Task: estimate the HSE result for Mn on Ga's site next to S on N's site in wurtzite GaN (P63mc) (charge +1, spin 2, about Cs symmetry, nucleus: S with 3 Ga at 2.24 to 2.26 Å and 1 Mn at 2.34 Å, part of the defect, 2.34 Å from the atom with the most spin) (remark: the isotropic part lacks core polarization).
Answer: principal ³³S hyperfine value (smallest in size) 10.6 MHz, principal ³³S hyperfine value (middle in size) 11.0 MHz and principal ³³S hyperfine value (largest in size) 14.3 MHz

Task: estimate the HSE result for S on N's site next to Si on Al's site in wurtzite AlN (P63mc) (charge +1, spin 1/2, about Cs symmetry, nucleus: S with 3 Al at 2.23 to 2.27 Å and 1 Si at 2.30 Å, part of the defect, 2.3 Å from the atom with the most spin) (remark: the isotropic part lacks core polarization).
Answer: principal ³³S hyperfine value (smallest in size) 1.70 MHz, principal ³³S hyperfine value (middle in size) 1.71 MHz and principal ³³S hyperfine value (largest in size) 2.86 MHz